Calculated properties

HSE run on Fr2PI5 (I4mm, no. 107) finished: highest zone-center phonon frequency of the computed cell = 336.1 cm-1
HSE run on MgCd2ZnSe4 (Cm) finished: highest zone-center phonon frequency of the computed cell = 287.5 cm-1, Cd3ZnSe4–Mg3ZnSe4 mixing energy (Cm endmembers as reference) = 4.169 meV/atom